According to WC, the (100) surface plane of sodium chromate(VI) (Na$_2$CrO$_4$) (space group I$\bar{4}$2m, no. 121) (11.0 Å slab) has an electron affinity χ of 3.51 eV. At the HISS level, a 2D sheet of Ga$_2$MgTe$_4$ (space group R$\bar{3}$m, no. 166) (layer number N = 1) shows an electron affinity χ of 3.93 eV. According to DFT (LDA), a 2D sheet of Ga$_4$S$_2$SeTe (space group Pm, no. 6) (2-layer-thick film) (remark: doubtful) has an electron affinity χ of 4.15 eV. According to PBEsol+D3(BJ), a sheet of ZnTe (space group R-3m) (1 layer) has an electron affinity χ of 4.26 eV. Measurements on ZnTe (cubic, F-43m) find an electron affinity of 3.53 eV (298 K). At the DFT-PBEsol level, the (100) surface of Rb4OBr2 (space group I4/mmm) (13.5 Å film) shows an electron affinity χ of 1.68 eV. At the DFT (LDA) level, the (001) surface of PbF3 (space group Fm-3m) (13.5 Å film) shows an electron affinity χ of 6.63 eV. At the DFT-HSE06 level, GeSi$_3$(110) (space group I$\bar{4}$2d, no. 122) (7.8 Å thick hydrogen-passivated film) shows an electron affinity χ of 3.21 eV. At the DFT-HSE06 level, the (001) surface plane of potassium metatantalate (KTaO$_3$) (space group C2/c, no. 15) (10.5 Å slab) shows an electron affinity χ of 1.84 eV. According to r2SCAN+D3(BJ)-ATM, a 2D sheet of Hf$_2$S$_6$Sn has an electron affinity χ of 5.76 eV. At the HISS level, Br$_2$Li$_5$N(010) (space group Immm, no. 71) (14.9 Å slab) shows an electron affinity χ of 1.47 eV. According to vdW-DF-cx, a 2D sheet of Ga$_2$InSe$_2$Te (space group Cm, no. 8) (layer number N = 1) (remark: doubtful) has an electron affinity χ of 3.85 eV. At the BEEF-vdW level, InMg$_2$NaSe$_4$(100) (space group I$\bar{4}$2m, no. 121) (6.2 Å slab) shows an electron affinity χ of 4.29 eV.